[PBEsol] InGa2P2As (P3m1), at 2 GPa: computed band gap = 0.31 eV
[LDA] hexagonal ordered Sn0.5Si0.5C (P-6m2): formation energy = 1.10 eV/atom
[HSE06@PBE] monoclinic ordered MoS0.5Se1.5 (P2/m), +1.5% shear strain between [010] and [001]: computed smallest direct gap = 1.671 eV
[PET-OMat-S (machine-learned potential)] LiLa2RuO6 (P21/c), -1.5% biaxial strain in the (010) plane: energy relative to the unstrained cell = 3.073 meV/atom, mean in-plane stress, positive in tension = -2.705 GPa